crystal, case, method, remark, initial-state O 1s binding-energy shift (relative to its element's mean in the defect-free film) [eV], initial-state O 1s binding-energy shift (relative to the same atom without the defect) [eV]
InGaZnO4 (amorphous), "O atom (bonded to 2 Ga and 1 Zn; 3.91 Å from the defect) at interstitial H (charge -1; as H on metal; nearest metals In at 1.9 Å, In at 2.0 Å, Zn at 3.3 Å, Zn at 3.3 Å and Ga at 3.3 Å)", r²SCAN, "not checked against measurements; a learned potential made the glass; usually not the lowest form at this charge; without the cell's charged background, about 0.2 eV higher per unit of positive charge; with the core hole its sign may differ", 0.46, -0.05